According to DFT (PBEsol), ErMnCo4 [F-43m] has a mass density of 9.711 g/cm^3, a mean nearest-neighbour distance of 2.529 Å, an a of 6.791 Å and an average Er-site bond length (16 nearest neighbors) of 2.848 Å.

According to r2SCAN meta-GGA, TiRu2AgAl2 [Cmmm] has a mass density of 7.946 g/cm^3, a mean nearest-neighbour distance of 2.590 Å, an a of 4.378 Å, a unit cell dimension b of 12.58 Å, a c lattice constant of 3.126 Å and an average Ag-site bond length (8 nearest neighbors) of 2.692 Å.

According to r2SCAN meta-GGA, Pt3BaB2 [P6/mmm, #191] has a mass density of 13.61 g/cm^3, a mean nearest-neighbour distance of 2.464 Å, an a of 5.683 Å, a c lattice constant of 3.247 Å and an average Pt-site bond length (4 nearest neighbors) of 2.308 Å.

According to r2SCAN meta-GGA, Al2Y6N [Fm-3m, #225] has a mass density of 4.510 g/cm^3, a mean nearest-neighbour distance of 2.583 Å, an a of 9.604 Å and an average N-site bond length (6 nearest neighbors) of 2.350 Å.

According to r2SCAN meta-GGA, InAgSeS [I2_12_12_1, #24] has a mass density of 5.282 g/cm^3, a mean nearest-neighbour distance of 2.532 Å, an a of 5.929 Å, a unit cell dimension b of 6.094 Å, a c lattice constant of 11.61 Å and an average bond length from Se to its 4 closest atoms of 2.638 Å.

At the r2SCAN meta-GGA level, Ru3Mo [I4/mmm, #139] shows a mass density of 11.80 g/cm^3, a mean nearest-neighbour distance of 2.699 Å, an a of 3.817 Å, a c lattice constant of 7.707 Å and an average Mo-site bond length (12 nearest neighbors) of 2.708 Å.

According to r2SCAN meta-GGA, MgSr2BaTe4 [Cmmm, #65] has a mass density of 4.866 g/cm^3, a mean nearest-neighbour distance of 3.214 Å, an a of 9.363 Å, a unit cell dimension b of 13.24 Å, a c lattice constant of 4.666 Å and an average Mg-site bond length (6 nearest neighbors) of 3.119 Å.

At the r²SCAN+D3(BJ) level, TiHf2Se6 [P-3m1, #164] shows a mass density of 6.719 g/cm^3, a mean nearest-neighbour distance of 2.630 Å, an a of 3.690 Å, a c lattice constant of 18.41 Å and an average Se-site bond length (3 nearest neighbors) of 2.630 Å.

At the r²SCAN+rVV10 level, Ti2Hf2Se3S5 [P1, #1] shows a mass density of 5.349 g/cm^3, a mean nearest-neighbour distance of 2.483 Å, an a of 6.186 Å, a unit cell dimension b of 6.944 Å, a c lattice constant of 6.967 Å and an average bond length from S to its 3 closest atoms of 2.490 Å.

At the r2SCAN meta-GGA level, Ca3PbF8 [Pm-3m] (-0.8% biaxial strain in the (001) plane) shows a mass density of 4.658 g/cm^3, a mean nearest-neighbour distance of 2.384 Å, a shortest bond length from F to its first coordination sphere of 2.374 Å, a largest F–ligand distance in the first coordination shell of 2.905 Å and an ε_zz (z normal to the (001) plane) of 0.566 %.

At the rVV10 level, bismuth selenochloride [P2_1/m, #11] shows a mass density of 5.902 g/cm^3, a mean nearest-neighbour distance of 2.906 Å, an a of 5.982 Å, a unit cell dimension b of 4.171 Å, a c lattice constant of 7.292 Å and a cell angle beta (conventional cell) of 90.50 °.

According to r2SCAN meta-GGA, TlGaCu2S4 [I-42m, #121] has a mass density of 5.403 g/cm^3, a mean nearest-neighbour distance of 2.336 Å, an a of 5.504 Å, a c lattice constant of 10.74 Å and an average Tl-site bond length (4 nearest neighbors) of 2.581 Å.

According to r2SCAN meta-GGA, Al8As7Sb [P-4m2, #115] has a mass density of 3.784 g/cm^3, a mean nearest-neighbour distance of 2.469 Å, an a of 8.124 Å, a c lattice constant of 5.731 Å and an average Al-site bond length (4 nearest neighbors) of 2.487 Å.

According to DFT (PBEsol), V2Al3Zn3 [C222] has a mass density of 5.599 g/cm^3, a mean nearest-neighbour distance of 2.586 Å, an a of 5.184 Å, a unit cell dimension b of 8.359 Å, a c lattice constant of 5.188 Å and an average bond length from Al to its 12 closest atoms of 2.719 Å.

At the r2SCAN meta-GGA level, Ti3GeO8 [P-4m2, #115] shows a mass density of 4.249 g/cm^3, a mean nearest-neighbour distance of 1.908 Å, an a of 3.736 Å, a c lattice constant of 9.636 Å and an average Ti-site bond length (6 nearest neighbors) of 1.949 Å.

According to r2SCAN meta-GGA, Sc2GaInN4 [R3m, #160] has a mass density of 4.915 g/cm^3, a mean nearest-neighbour distance of 2.047 Å, an a of 3.407 Å, a c lattice constant of 33.31 Å and an average Sc-site bond length (4 nearest neighbors) of 2.094 Å.

According to r2SCAN meta-GGA, GaHg2NaS4 [I-42m, #121] has a mass density of 5.275 g/cm^3, a mean nearest-neighbour distance of 2.406 Å, an a of 6.117 Å, a c lattice constant of 10.47 Å and an average Na-site bond length (4 nearest neighbors) of 2.719 Å.

At the r2SCAN meta-GGA level, V4NbTa [F-43m, #216] shows a mass density of 8.813 g/cm^3, a mean nearest-neighbour distance of 2.659 Å, an a of 7.114 Å and an average Ta-site bond length (16 nearest neighbors) of 2.982 Å.

According to HSE06 hybrid DFT, ZnGa2ZrN4 [I-4] has a mass density of 5.851 g/cm^3, a mean nearest-neighbour distance of 1.983 Å, an a of 4.686 Å, a c lattice constant of 9.103 Å and an average Ga-site bond length (4 nearest neighbors) of 1.956 Å.

At the HSE06 hybrid DFT level, Bi2Ca2Sr3O2 [P-4m2, #115] shows a mass density of 5.409 g/cm^3, a mean nearest-neighbour distance of 2.673 Å, an a of 4.960 Å, a c lattice constant of 9.895 Å, an average bond length from Sr to its 2 closest atoms of 2.477 Å and an average bond length from Ca to its 2 closest atoms of 2.506 Å.

At the r2SCAN meta-GGA level, AgTl4AlSe8 [P-42m] shows a mass density of 6.358 g/cm^3, a mean nearest-neighbour distance of 2.559 Å, an a of 5.979 Å, a c lattice constant of 11.57 Å and an average Tl-site bond length (4 nearest neighbors) of 2.693 Å.

At the r2SCAN meta-GGA level, Ni5Fe [Cmmm, #65] shows a mass density of 9.017 g/cm^3, a mean nearest-neighbour distance of 2.458 Å, an a of 3.505 Å, a unit cell dimension b of 10.45 Å, a c lattice constant of 3.512 Å and an average Fe-site bond length (12 nearest neighbors) of 2.473 Å.

According to HSE06 hybrid DFT, SrAgPO4 [Cmcm] has a mass density of 4.838 g/cm^3, a mean nearest-neighbour distance of 1.800 Å, an a of 5.879 Å, a unit cell dimension b of 9.436 Å, a c lattice constant of 7.188 Å and an average bond length from P to its 4 closest atoms of 1.545 Å.

At the HSE06 hybrid DFT level, KRbGa2Te4 [I422] shows a mass density of 4.718 g/cm^3, a mean nearest-neighbour distance of 2.874 Å, an a of 8.792 Å, a c lattice constant of 7.052 Å, an average bond length from Rb to its 10 closest atoms of 3.702 Å and an average bond length from K to its 10 closest atoms of 3.702 Å.

According to HSE06 hybrid DFT, Cd2Li2Cs2TeSe3 [C2, #5] has a mass density of 4.730 g/cm^3, a mean nearest-neighbour distance of 2.915 Å, an a of 6.329 Å, a unit cell dimension b of 15.22 Å, a c lattice constant of 6.333 Å and a cell angle beta (conventional cell) of 90.50 °.

According to r2SCAN meta-GGA, FeGa2 [Fddd] has a mass density of 8.440 g/cm^3, a mean nearest-neighbour distance of 2.472 Å, an a of 4.610 Å, a unit cell dimension b of 7.930 Å, a c lattice constant of 8.407 Å and an average bond length from Ga to its 10 closest atoms of 2.590 Å.

At the DFT (PBEsol) level, GaAl3Te6 [P1, #1] shows a mass density of 4.892 g/cm^3, a mean nearest-neighbour distance of 2.596 Å, an a of 7.232 Å, a unit cell dimension b of 7.232 Å, a c lattice constant of 7.298 Å and an average bond length from Al to its 4 closest atoms of 2.637 Å.

According to r2SCAN meta-GGA, Mo4As7P [P3m1] has a mass density of 6.956 g/cm^3, a mean nearest-neighbour distance of 2.409 Å, an a of 6.917 Å, a c lattice constant of 5.412 Å, an average bond length from As to its 4 closest atoms of 2.486 Å and an average bond length from P to its 4 closest atoms of 2.403 Å.

According to r2SCAN meta-GGA, Mg5Se2Te3 [I-4m2, #119] has a mass density of 3.596 g/cm^3, a mean nearest-neighbour distance of 2.693 Å, an a of 4.444 Å, a c lattice constant of 30.98 Å and an average Se-site bond length (4 nearest neighbors) of 2.609 Å.

According to r2SCAN meta-GGA, BiCaBaSbO6 [R3, #146] has a mass density of 6.707 g/cm^3, a mean nearest-neighbour distance of 2.134 Å, an a of 5.994 Å, a c lattice constant of 14.42 Å, an average bond length from Ca to its 6 closest atoms of 2.455 Å and an average bond length from Ba to its 6 closest atoms of 2.810 Å.

At the r2SCAN meta-GGA level, AlCuNb2 [I4/mmm, #139] shows a mass density of 7.300 g/cm^3, a mean nearest-neighbour distance of 2.793 Å, an a of 3.950 Å, a c lattice constant of 8.059 Å and an average Nb-site bond length (12 nearest neighbors) of 2.812 Å.

At the HSE06 hybrid DFT level, In2Pb2O5 [P4/mmm, #123] shows a mass density of 8.609 g/cm^3, a mean nearest-neighbour distance of 2.238 Å, an a of 4.132 Å and a d_avg (Pb site to first-shell neighbours) of 2.919 Å.